We ran DFT-LDA on oxygen (I4/mmm) and found that its N(E) within ~0.2 eV of E_F is 0.346 states/eV per atom and its average band velocity magnitude at E_F is 6.150 10⁵ m/s.
We ran vdW-DF-cx on TiVPtTe6 (Cm) and found that its N(E) within ~0.2 eV of E_F is 0.479 states/eV per atom, its spin polarization near the Fermi level is 38.36 % and its largest local spin magnetic moment μ_spin is 1.752 μB.
We ran DFT (PBEsol) on BaNiCu2 (R3m) ((0001) plane strained biaxially by -1%) and found that its N(E) within ~0.2 eV of E_F is 0.565 states/eV per atom, its average band velocity magnitude at E_F is 4.772 10⁵ m/s, its strain-induced change in total energy is 2.528 meV per atom and its average in-plane stress (tensile positive) is -1.973 GPa.
We ran BEEF-vdW on SrAlO3 (Pm-3m) and found that its N(E) within ~0.2 eV of E_F is 0.778 states/eV per atom.